Within r2SCAN, alpha-V2O5 (Pmmn) is found to have a d_max from V to its first coordination shell of 2.031 angstrom. Within PBE, TaVSe4 (Cmmm, orthorhombic) (under uniaxial strain of +0.75% in the [001] direction) is found to have a d_max from V to its first coordination shell of 2.606 angstrom and an average Poisson strain of -0.212 %. Within PBEsol, HfVRe (Imma) (+2% uniaxial strain along [100]) is found to have a d_max from V to its first coordination shell of 2.631 angstrom and an average Poisson strain of -0.604 %. Within PBE, V2WNbO8 (P2/m, monoclinic) (under uniaxial strain of -1% in the [100] direction) is found to have a d_max from V to its first coordination shell of 2.021 angstrom and an average Poisson strain of 0.379 %.